An O atom (bonded to 3 In and 1 Zn; 3.47 Å from the defect) at an O vacancy (charge +2; the missing O was bonded to 1 In and 2 Ga; nearest metals In at 1.9 Å, Ga at 2.2 Å, Ga at 2.7 Å, Ga at 3.4 Å and Ga at 3.5 Å) in amorphous oxide with a metal composition of In:Ga:Zn = 3:2:1 was studied in HSE06 on r²SCAN geometries (remark: such values missed their lab check; a learned potential made the glass; includes a lasting rearrangement of the glass), where its ¹⁷O quadrupole coupling constant (C_Q) equals 2.17 MHz.